Calculated properties

## La3Sn (I4/mmm)
DFT-HSE06 results
DOS within ~0.2 eV of EF: 1.009 states/eV per atom
Fermi velocity averaged over the Fermi surface: 4.284 10⁵ m/s

## PdRuTi₄ (P4/mmm), -1% biaxial strain in the (001) plane
DFT-r2SCAN results
remark: doubtful: the average over energy may be far from the value at the Fermi level itself, and can even change the other way
DOS within ~0.2 eV of EF: 0.663 states/eV per atom

## NbVW2 (P4/mmm)
DFT (LDA) results
DOS within ~0.2 eV of EF: 0.652 states/eV per atom
Fermi velocity averaged over the Fermi surface: 6.572 10⁵ m/s

## AgHfSc₄ (P4/mmm)
WC results
DOS within ~0.2 eV of EF: 1.539 states/eV per atom

## YPd2Al3 (P6/mmm)
DFT-HSE06 results
DOS within ~0.2 eV of EF: 0.369 states/eV per atom

## Ni (nickel) (Pm3̄n)
WC results
DOS within ~0.2 eV of EF: 2.026 states/eV per atom
spin polarization ratio near the Fermi energy: -79.37 %
largest local magnetic moment (spin contribution): 0.628 μ_B
measured: Ni (fcc, Fm-3m): ordered moment 0.6 μB (for Ni, 0 K, neutron diffraction)

## CuHfSi₂ (P4/nmm), -2.4% biaxial strain in the (001) plane
optB88-vdW results
DOS within ~0.2 eV of EF: 0.351 states/eV per atom

## SnPd₂Ti (P4/mmm)
vdW-DF-cx results
DOS within ~0.2 eV of EF: 0.355 states/eV per atom
Fermi velocity averaged over the Fermi surface: 5.264 10⁵ m/s

## GaZnMg₆ (I4/mmm)
DFT-HSE06 results
DOS within ~0.2 eV of EF: 0.330 states/eV per atom

## Rh₅Mg (P6̄2m)
DFT (LDA) results
DOS within ~0.2 eV of EF: 1.234 states/eV per atom

## PbTe2 (I4/mcm)
DFT-PBEsol results
DOS within ~0.2 eV of EF: 0.195 states/eV per atom
modulus of rigidity (Hill average): 17.09 GPa
isotropic Young's modulus in the Voigt–Reuss–Hill (VRH) scheme: 45.50 GPa
elastic constant C11: 63.02 GPa
elastic constant C12: 48.83 GPa
elastic constant C13: 33.26 GPa

## CrB-type YGe (Cmcm)
DFT-r2SCAN results
DOS within ~0.2 eV of EF: 0.457 states/eV per atom
Fermi velocity averaged over the Fermi surface: 4.985 10⁵ m/s
unscreened plasma energy averaged over polarisation directions: 3.874 eV
bulk resistivity × MFP, directional mean: 18.28 10⁻¹⁶ Ω m²